Relaxed structures from a DFT study of Si at the Σ27 (115)[1-10] symmetric tilt grain boundary in fcc Cu

They can include metastable forms and reference structures, such as a clean host or a free molecule. Learned potentials proposed many of the starting structures, and made any amorphous part.

A bicrystal and its third vector (Cu215Si), relaxed in r2SCAN:
216
Lattice="7.5851 0 0 0 13.1378 0.0027 0 0.0052 24.991" pbc="T T T"
Cu 2.516 7.568 0.289
Cu 5.045 7.568 0.289
Cu 7.573 7.567 0.289
Cu 1.252 2.947 0.712
Cu 3.78 2.947 0.711
Cu 6.308 2.947 0.712
Cu 1.251 5.504 1.005
Cu 3.78 5.504 1.006
Cu 6.31 5.504 1.005
Cu 2.516 10.704 0.964
Cu 5.044 10.704 0.964
Cu 7.573 10.705 0.964
Cu 1.252 12.785 1.396
Cu 3.78 12.784 1.397
Cu 6.308 12.785 1.396
Cu 3.781 8.717 2.049
Cu 1.251 8.716 2.05
Cu 6.31 8.716 2.05
Cu 2.516 1.589 2.286
Cu 5.044 1.589 2.286
Cu 7.573 1.59 2.285
Cu 2.516 4.088 2.631
Cu 5.045 4.088 2.631
Cu 7.573 4.088 2.633
Cu 2.517 6.677 3.008
Cu 5.045 6.677 3.008
Cu 7.574 6.676 3.008
Cu 1.252 10.973 3.097
Cu 3.781 10.974 3.097
Cu 6.31 10.973 3.097
Cu 1.252 0.131 3.82
Cu 3.781 0.132 3.822
Cu 6.31 0.131 3.82
Cu 1.253 2.541 4.236
Cu 3.781 2.543 4.235
Cu 6.309 2.541 4.236
Cu 2.517 9.145 4.188
Cu 5.045 9.144 4.188
Cu 7.574 9.144 4.191
Cu 1.254 4.976 4.604
Cu 3.781 4.979 4.602
Cu 6.309 4.976 4.604
Cu 1.254 7.335 5.242
Cu 3.782 7.338 5.249
Cu 6.309 7.334 5.242
Cu 2.517 11.628 5.173
Cu 5.045 11.628 5.173
Cu 7.574 11.628 5.176
Cu 2.518 0.903 5.82
Cu 5.045 0.903 5.82
Cu 7.574 0.902 5.821
Cu 2.518 3.286 6.243
Cu 5.045 3.286 6.243
Cu 7.574 3.286 6.242
Cu 1.255 9.863 6.258
Cu 3.782 9.863 6.259
Cu 6.309 9.863 6.258
Cu 2.519 5.671 6.671
Cu 5.045 5.671 6.671
Cu 7.575 5.67 6.669
Cu 2.515 8.09 7.332
Cu 5.049 8.09 7.332
Cu 7.575 8.086 7.322
Cu 1.256 12.379 7.257
Cu 3.782 12.374 7.258
Cu 6.308 12.379 7.257
Cu 1.254 1.594 7.888
Cu 3.782 1.59 7.89
Cu 6.311 1.594 7.888
Cu 1.254 4.031 8.247
Cu 3.783 4.031 8.25
Cu 6.311 4.031 8.247
Cu 2.517 10.574 8.335
Cu 5.047 10.574 8.335
Cu 7.575 10.582 8.322
Cu 1.255 6.441 8.669
Cu 3.783 6.444 8.672
Cu 6.31 6.441 8.669
Cu 1.244 8.737 9.414
Cu 3.783 8.734 9.408
Cu 6.321 8.737 9.414
Cu 2.516 13.023 9.509
Cu 5.049 13.023 9.509
Cu 7.575 13.029 9.506
Cu 5.048 2.488 9.85
Cu 7.576 2.486 9.849
Cu 2.519 2.488 9.85
Cu 2.515 4.986 10.199
Cu 5.052 4.986 10.199
Cu 7.576 4.978 10.194
Cu 1.247 10.973 10.487
Cu 3.783 10.978 10.481
Cu 6.319 10.973 10.486
Cu 1.243 6.916 11.111
Cu 3.783 6.904 11.101
Cu 6.324 6.916 11.11
Cu 1.258 1.102 11.494
Cu 3.783 1.101 11.497
Cu 6.308 1.102 11.494
Cu 2.519 8.974 11.543
Cu 5.047 8.974 11.543
Si 7.575 8.962 11.54
Cu 1.257 3.629 11.767
Cu 3.783 3.632 11.767
Cu 6.31 3.629 11.767
Cu 2.52 12.183 12.208
Cu 5.047 12.183 12.208
Cu 7.576 12.21 12.21
Cu 2.519 5.574 12.787
Cu 5.047 5.574 12.787
Cu 7.576 5.555 12.791
Cu 1.234 10.196 13.171
Cu 3.783 10.209 13.192
Cu 6.333 10.196 13.171
Cu 2.52 2.471 13.468
Cu 5.047 2.471 13.468
Cu 7.576 2.471 13.468
Cu 1.25 7.635 13.514
Cu 3.783 7.646 13.5
Cu 6.316 7.634 13.514
Cu 1.257 0.385 13.893
Cu 3.784 0.383 13.891
Cu 6.31 0.385 13.893
Cu 3.783 4.45 14.562
Cu 1.257 4.45 14.566
Cu 6.309 4.45 14.566
Cu 2.512 11.562 14.758
Cu 5.055 11.562 14.758
Cu 7.576 11.571 14.771
Cu 2.517 9.073 15.12
Cu 5.049 9.073 15.12
Cu 7.575 9.074 15.14
Cu 2.518 6.491 15.508
Cu 5.047 6.491 15.508
Cu 7.575 6.486 15.52
Cu 1.255 2.188 15.599
Cu 3.783 2.187 15.599
Cu 6.311 2.188 15.599
Cu 1.257 13.026 16.311
Cu 3.783 13.02 16.305
Cu 6.309 13.026 16.311
Cu 2.519 4.014 16.696
Cu 5.047 4.014 16.696
Cu 7.575 4.012 16.698
Cu 1.257 10.622 16.727
Cu 3.783 10.619 16.723
Cu 6.309 10.622 16.727
Cu 1.256 8.189 17.104
Cu 3.782 8.19 17.1
Cu 6.308 8.189 17.104
Cu 2.52 1.526 17.67
Cu 5.045 1.526 17.67
Cu 7.575 1.527 17.671
Cu 1.254 5.828 17.74
Cu 3.782 5.83 17.737
Cu 6.31 5.828 17.74
Cu 2.52 12.256 18.313
Cu 5.045 12.256 18.313
Cu 7.575 12.255 18.313
Cu 2.518 9.875 18.738
Cu 5.046 9.875 18.738
Cu 7.574 9.873 18.736
Cu 1.254 3.291 18.76
Cu 3.782 3.293 18.76
Cu 6.31 3.291 18.76
Cu 2.518 7.491 19.17
Cu 5.045 7.491 19.17
Cu 7.574 7.489 19.168
Cu 1.254 0.779 19.754
Cu 3.782 0.78 19.755
Cu 6.31 0.779 19.754
Cu 2.517 5.074 19.818
Cu 5.045 5.074 19.818
Cu 7.574 5.072 19.819
Cu 1.253 11.561 20.381
Cu 3.782 11.562 20.383
Cu 6.311 11.561 20.381
Cu 1.252 9.128 20.746
Cu 3.781 9.128 20.748
Cu 6.31 9.128 20.746
Cu 2.517 2.582 20.827
Cu 5.046 2.582 20.827
Cu 7.574 2.581 20.827
Cu 1.252 6.716 21.168
Cu 3.781 6.716 21.169
Cu 6.31 6.716 21.168
Cu 1.252 4.421 21.898
Cu 3.781 4.422 21.899
Cu 6.309 4.421 21.898
Cu 2.517 0.126 21.993
Cu 5.045 0.126 21.993
Cu 7.574 0.126 21.993
Cu 2.516 10.674 22.351
Cu 5.046 10.674 22.351
Cu 7.573 10.673 22.352
Cu 2.515 8.176 22.698
Cu 5.046 8.176 22.698
Cu 7.573 8.177 22.698
Cu 1.253 2.17 22.965
Cu 3.781 2.17 22.965
Cu 6.308 2.17 22.965
Cu 1.251 6.241 23.596
Cu 3.78 6.242 23.598
Cu 6.308 6.241 23.596
Cu 2.516 4.165 24.034
Cu 5.044 4.165 24.034
Cu 7.573 4.163 24.034
Cu 1.252 12.075 23.989
Cu 3.78 12.075 23.989
Cu 6.309 12.075 23.989
Cu 1.251 9.53 24.272
Cu 3.78 9.529 24.27
Cu 6.309 9.53 24.272
Cu 2.517 0.997 24.708
Cu 5.044 0.997 24.708
Cu 7.573 0.997 24.707

A bicrystal and its third vector (Cu71Si), relaxed in r2SCAN:
72
Lattice="2.5284 0 0 0 13.1378 -0.0006 0 -0.0011 25.0034" pbc="T T T"
Cu 2.526 7.573 0.279
Cu 1.262 2.946 0.713
Cu 1.262 5.509 1.007
Cu 2.526 10.695 0.964
Cu 1.261 12.775 1.4
Cu 1.262 8.706 2.049
Cu 2.526 1.584 2.285
Cu 2.526 4.084 2.629
Cu 2.526 6.671 3.017
Cu 1.261 10.964 3.096
Cu 1.261 0.123 3.818
Cu 1.261 2.538 4.231
Cu 2.526 9.134 4.187
Cu 1.262 4.971 4.603
Cu 2.526 11.619 5.17
Cu 1.261 7.33 5.252
Cu 2.526 0.897 5.81
Cu 2.526 3.278 6.239
Cu 1.261 9.853 6.255
Cu 2.526 5.662 6.671
Cu 1.261 12.372 7.247
Cu 2.525 8.083 7.336
Cu 1.261 1.584 7.875
Cu 1.261 4.023 8.245
Cu 2.525 10.575 8.324
Cu 1.261 6.43 8.671
Cu 1.261 8.732 9.43
Cu 2.526 13.013 9.499
Cu 2.526 2.469 9.83
Cu 2.525 4.973 10.196
Cu 1.261 10.962 10.498
Cu 1.261 6.906 11.143
Cu 1.261 1.088 11.487
Si 2.526 8.938 11.532
Cu 1.261 3.587 11.736
Cu 2.525 12.2 12.227
Cu 2.525 5.491 12.786
Cu 1.261 10.135 13.142
Cu 2.525 2.506 13.488
Cu 1.261 7.557 13.565
Cu 1.261 0.403 13.897
Cu 1.261 4.468 14.616
Cu 2.525 11.547 14.734
Cu 2.526 9.06 15.146
Cu 1.261 2.187 15.613
Cu 2.526 6.484 15.576
Cu 1.261 13.013 16.297
Cu 2.526 3.998 16.739
Cu 1.261 10.619 16.721
Cu 1.261 8.189 17.129
Cu 2.526 1.513 17.675
Cu 1.261 5.82 17.773
Cu 2.526 12.25 18.309
Cu 2.526 9.871 18.741
Cu 1.261 3.266 18.795
Cu 2.526 7.484 19.191
Cu 1.261 0.769 19.76
Cu 2.526 5.057 19.839
Cu 1.262 11.554 20.381
Cu 1.261 9.121 20.752
Cu 2.526 2.559 20.858
Cu 1.261 6.704 21.181
Cu 1.261 4.408 21.916
Cu 2.526 0.115 22.001
Cu 2.526 10.666 22.354
Cu 2.526 8.171 22.702
Cu 1.262 2.157 22.993
Cu 1.261 6.233 23.604
Cu 1.261 12.062 23.998
Cu 2.526 4.158 24.053
Cu 1.262 9.523 24.275
Cu 2.526 0.978 24.73
